{"compound": "Nb₃Ru", "space_group": "Fm3̄m", "system": "at 5 GPa", "method": "DFT (PBEsol)", "remark": "without LO-TO splitting", "ω_max(Γ) [cm-1]": 241}